DFT results

Fe$_{6}$C$_{3}$N$_{2}$ in R$\bar{3}$m by MACE-MPA-0 (machine-learned potential) (remark: doubtful: it relaxed to a cell whose proportions differ from the given one's by over 8%) -> elastic stiffness coefficient c$_{44}$ 17.62 GPa, Voigt-Reuss-Hill Poisson ratio ν$_{VRH}$ 0.447, longitudinal wave speed c$_{L}$ in a polycrystal 5.280 km s⁻¹, isotropic aggregate V$_{S}$ 1.636 km s⁻¹, Debye temperature from elastic wave velocities 263.1 K
Nb$_{2}$GeSe$_{2}$ in R$\bar{3}$m, uniaxial strain ε = -3.6% along [1$\bar{1}$00] by DFT-LDA (remark: doubtful: the average over energy may be far from the value at the Fermi level itself, and can even change the other way) -> density of states N(E) averaged over approximately E$_{F}$ ± 0.2 eV 0.584 states/eV per atom